HISS gives a HfTaCN(11-20) slab (space group R-3m) (6.3 Å thick film) a calculated band gap of 0.00 eV.
PET-OMat-S (machine-learned potential) predicts that the Fe-Pd-Pt compound FePdPt3 (space group P-1) has a shear modulus (Hill average) of 68.47 GPa, a Young's modulus (Hill average) of 179.8 GPa, a highest zone-centre vibration of the computed cell of 210.0 cm⁻¹, a Poisson's ratio (Hill average) of 0.313, a longitudinal speed of sound in a polycrystal of 3.894 km/s and a transverse speed of sound in a polycrystal of 2.033 km/s.
HSE06 hybrid DFT predicts that the (010) surface plane of indium aluminum antimonide In2AlSb3 (space group Imm2) (20.3 Å thick film) has a calculated band gap of 1.23 eV.
DFT (PBEsol) gives the (001) surface of V2Pt (space group Fmmm) (11.7 Å film) a work function of 4.97 eV.